First-principles data

* Zn2In2S5 (zinc indium sulfide) (R3m), Se atom occupying a S lattice site (SeS) (next to 1 Zn), substituted fraction x = 1/20: HSE06+D3(BJ) (remark: doubtful: it includes the strain energy of another functional's geometry) substitutional energy 0.38 eV
* SrAg2SiTe4 (I222), Sb atom occupying a Si lattice site (SbSi), substituted fraction x = 1/4: vdW-DF3-opt2 (remark: doubtful: it includes the strain energy of another functional's geometry) substitutional energy 0.97 eV
* tetragonal PbTiO3, H atom occupying an O lattice site (HO) (1-fold site), substituted fraction x = 1/18: PBEsol substitutional energy 4.25 eV
* In2GaAs2Sb (P-3m1), Al atom occupying a Ga lattice site (AlGa), substituted fraction x = 1/4: HSE06 substitutional energy -0.42 eV
* alpha-PbO2-type SnO2 (Pbcn), Re substituting for Sn, 1 in 8: MACE-MPA-0 (machine-learned potential) substitutional energy 1.69 eV
* Cd3Hg4Te7 (cadmium mercury telluride) (Cm), Ag atom occupying a Hg lattice site (AgHg) (site 2 of 4), substituted fraction x = 1/8: HSE06 (remark: doubtful: it includes the strain energy of another functional's geometry) substitutional energy 0.81 eV
* Ca3BSbO3 (P6_3/mmc), Al atom occupying a B lattice site (AlB), substituted fraction x = 1/6: r2SCAN+D3(BJ)-ATM substitutional energy 1.08 eV
* hexagonal WSi2 (P6_222), Rh atom occupying a W lattice site (RhW), substituted fraction x = 1/9: r2SCAN substitutional energy 1.04 eV
* Sc5Ir6Sn intermetallic (C2/m), Ti atom occupying a Sc lattice site (TiSc) (site 2 of 3), substituted fraction x = 1/10: PBEsol substitutional energy 0.43 eV
* Pd2AuBi intermetallic (Fm-3m), Sb atom occupying a Bi lattice site (SbBi), substituted fraction x = 1/8: r2SCAN substitutional energy -0.41 eV
* Sc8BiSb5 (I-4), Pb substituting for Sb (site 1 of 2), 1 in 10: PET-OMat-S (machine-learned potential) substitutional energy 1.12 eV
* Sc4CuC2Sb (P-6m2), In atom occupying a Sb lattice site (InSb), substituted fraction x = 1/4: r2SCAN+SOC (remark: doubtful: it includes the strain energy of another functional's geometry) substitutional energy 0.36 eV
* Zr2NbSe6, I substituting for Se (next to 1 Nb and 2 Zr) in a sheet, 1 in 18: HSE06 (remark: doubtful: it includes the strain energy of another functional's geometry) substitutional energy 0.24 eV
* Y3NiAlS7 (yttrium nickel aluminum sulfide) (P6_3), As atom occupying a S lattice site (AsS) (site 3 of 3), substituted fraction x = 1/14: r2SCAN substitutional energy 2.14 eV
* Sr2Ta2O7 (Cmcm), Br substituting for O (site 4 of 5), 1 in 28: MS1 (remark: doubtful: it includes the strain energy of another functional's geometry) substitutional energy 4.21 eV
* L12 MnNi3 (Pm-3m), Si substituting for Ni, 1 in 24: r2SCAN (remark: doubtful) substitutional energy -1.06 eV
* InAl5N5As (P3m1), Si atom occupying an In lattice site (SiIn), substituted fraction x = 1/4: HSE06 substitutional energy -3.15 eV
* A15 Nb3Si (Pm-3n), Sb atom occupying a Si lattice site (SbSi), substituted fraction x = 1/8: SG4 (remark: doubtful: it includes the strain energy of another functional's geometry) substitutional energy 0.44 eV
* Ru2B3 (ruthenium boride) (P6_3/mmc), P atom occupying a B lattice site (PB) (6-fold site), substituted fraction x = 1/24: r2SCAN substitutional energy 0.91 eV
* Ga3BAs4 (P1), Hg atom occupying a B lattice site (HgB), substituted fraction x = 1/4: HSE06 (remark: doubtful: it includes the strain energy of another functional's geometry) substitutional energy 0.06 eV
* A15 V3Ir (Pm-3n), Pb substituting for V, 1 in 24: N12 (remark: doubtful: it includes the strain energy of another functional's geometry) substitutional energy 2.53 eV
* Sc2AgGa intermetallic (P4/mmm), Zn atom occupying a Ga lattice site (ZnGa), substituted fraction x = 1/8: PET-MAD-S 1.6 (machine-learned potential) substitutional energy 0.32 eV
* Y2IrRh3Ge4 (yttrium iridium rhodium germanide) (C222), Bi atom occupying a Ge lattice site (BiGe) (next to 1 Ge and 4 Rh), substituted fraction x = 1/12: r2SCAN substitutional energy 2.00 eV
* Y2CoNiB2N2 (P-4m2), Cd atom occupying a Co lattice site (CdCo), substituted fraction x = 1/4: PBEsol substitutional energy 2.72 eV
* YAuBi2 intermetallic (P4/mmm), Pb atom occupying a Bi lattice site (PbBi), substituted fraction x = 1/16: r2SCAN (remark: doubtful: the cells may differ in a second way, such as a distortion that only some of them made, so their differences needn't come from the stated change) substitutional energy -0.10 eV
* β-ZnP2 (P21/c), Au substituting for P (site 4 of 4), 1 in 16: LDA (remark: doubtful: it includes the strain energy of another functional's geometry) substitutional energy 2.02 eV
* Mn2FeGe (manganese iron germanide) (P4/mmm), vanadium atom occupying a Mn lattice site, substituted fraction x = 1/16: r2SCAN (remark: doubtful: it relaxed to a cell whose proportions differ from the given one's by over 8%) substitutional energy -0.20 eV
* Zr2TaC2N (P3m1), B atom occupying a C lattice site (BC) (next to 3 Ta and 3 Zr), substituted fraction x = 1/8: PET-OMat-S (machine-learned potential) substitutional energy 0.47 eV
* La2Pd4GaAl3 intermetallic (C222), Hf atom occupying a La lattice site (HfLa), substituted fraction x = 1/6: MACE-MPA-0 (machine-learned potential) (remark: doubtful) substitutional energy 1.57 eV
* wurtz-stannite MgCu2SiS4, Sb atom occupying a Si lattice site (SbSi), substituted fraction x = 1/4: WC (remark: doubtful: it includes the strain energy of another functional's geometry) substitutional energy 2.73 eV
* Sc4Hf3ZrN8 (scandium hafnium zirconium nitride) (R-3m), C atom occupying a N lattice site (CN) (next to 2 Hf, 3 Sc and 1 Zr), substituted fraction x = 1/16: r2SCAN substitutional energy 1.86 eV
* Y2CoPtC (P4/mmm), Cu substituting for Co, 1 in 6: HSE06 (remark: doubtful: it includes the strain energy of another functional's geometry) substitutional energy 0.28 eV